formula  space group  case  theory  theoretical maximum bandgap in the neighbourhood of the Fermi energy [eV]  theoretical energy gap between occupied and unoccupied states [eV]
monoclinic AgCdInSe3  Cm  Al_Cd, 1 out of 6  HSE06  0.683  0.000